First-principles data

With r²SCAN+rVV10, we obtain for BaTlPS4 [P21/m, #11] an average QTAIM atomic volume of Tl of 31.4 Å^3, an average QTAIM atomic volume of Ba of 26.0 Å^3, an average QTAIM atomic volume of P of 9.9 Å^3 and an average QTAIM atomic volume of S of 29.8 Å^3. With HSE06, we obtain for PuLi2Cl8 [C2/m, #12] a calculated band gap Eg of 2.57 eV.